Computed values

WC gives Cd4SSe2Te in P-4m2 a lowest optical phonon at the zone centre (negative if imaginary) of 26.55 cm⁻¹.
PBEsol predicts that HfTiGe$_{2}$C$_{4}$ in P3m1, #156 has a lowest optical phonon at the zone centre (negative if imaginary) of 46.05 cm⁻¹.
PBEsol predicts that chalcopyrite silver indium sulfide (+2% axial strain in the [100] direction) has a lowest optical phonon at the zone centre (negative if imaginary) of 32.62 cm⁻¹.
rVV10 predicts that 3R-NbSe2 in R3m (-0.5% biaxial strain in the (0001) plane) has a lowest optical phonon at the zone centre (negative if imaginary) of 124.0 cm⁻¹.